First-principles data

Measurements on unstrained YTaO4 (M' (modified monoclinic), P2/c) find a highest zone-centre phonon of 818 cm⁻¹ (powder, Raman-active modes only, Raman spectroscopy). M'-YTaO4 (applied [010]–[100] shear of +1.5%) was studied in PET-MAD-S 1.6 (machine-learned potential) (remark: without LO-TO splitting), where its highest zone-center phonon frequency equals 800 cm⁻¹.